When trigonal Mo3Co4Sn2 (space group P-3m1, trigonal) is calculated with WC, the net moment is 0.66 μB/atom.
When tetragonal Fe2AgGa3 (space group P4/mmm, tetragonal) is calculated with PBEsol+SOC, the net moment is 0.13 μB/atom.
When trigonal TlNiAlF6 (space group P312, trigonal) is calculated with WC, the net moment is 0.22 μB/atom.
When orthorhombic Co3Zn2B2 (space group Cmmm, orthorhombic) (ferromagnetic (001) planes stacked antiferromagnetically) is calculated with PBEsol, the net moment is 0.00 μB/atom.
We ran HSE06 on Cr3Pt5 (space group P4/mmm) (on the lattice of V3Pt5) and found that its net moment is 1.28 μB/atom.
We ran LDA on hexagonal CrRhAs (space group P-62m, hexagonal) (parallel spin alignment) and found that its net moment is 0.76 μB/atom.
When Sb4MnSe8 (space group R-3m) is calculated with r²SCAN, the net moment is 0.32 μB/atom.
When NaNi2BiF8 (space group I422) is calculated with r²SCAN, the net moment is 0.33 μB/atom.
We ran r²SCAN on hexagonal TiFePb (space group P6_3/mmc, hexagonal) (remark: not the ground state; doubtful) and found that its net moment is 0.56 μB/atom.
We ran r²SCAN on orthorhombic RhCo2Ni (space group Pmm2, orthorhombic) and found that its net moment is 1.34 μB/atom.
When trigonal CoMn (space group P3m1, trigonal) (+2.4% (10-10) biaxial strain) is calculated with PBEsol+SOC, the net moment is 0.70 μB/atom.
When MnN2O2 (space group P-3m1) is calculated with rSCAN, the net moment is 0.60 μB/atom.
When cubic TaFe4Hg (space group F-43m, cubic) is calculated with SOGGA11, the net moment is 1.05 μB/atom.
When tetragonal Eu2Zn7Al (space group P-4m2, tetragonal) ([110] axis strained uniaxially by +2%) is calculated with HSE06, the net moment is 1.45 μB/atom.
When monoclinic LaGdO3 (space group P2/c, monoclinic) is calculated with HISS, the net moment is 1.40 μB/atom.
When cubic TiIrCoRu (space group F-43m, cubic) is calculated with r2SCAN+rVV10, the net moment is 1.02 μB/atom.